Simulation summary

ZB GaAs, complex formed by a substitutional Se impurity at the As site and an As-on-Ga antisite defect (SeAs–AsGa), charge +1, atom: Ga with 3 As at 2.42 to 2.45 Å and 1 Se at 2.46 Å, 2.5 Å from the defect by PBEsol ΔSCF on r2SCAN geometries (remark: such values missed their lab check, which had only other elements; one k-point can split like atoms by about 0.3 eV) => ΔEB(Ga 2p) relative to the perfect crystal 0.38 eV